Re on Hf's site in HfO2 (Pca21) was studied in r²SCAN with HSE06 band edges (remark: spin-orbit coupling matters here, and is left out; less sure for a partly filled d or f shell; a charge may not be stable; the host's gap may be too narrow), where its double acceptor level (−/2−) above Ev equals 4.70 eV, its double acceptor level (−/2−) below Ec equals 1.39 eV, its triple acceptor level (2−/3−) above Ev equals 4.78 eV and its triple acceptor level (2−/3−) below Ec equals 1.30 eV.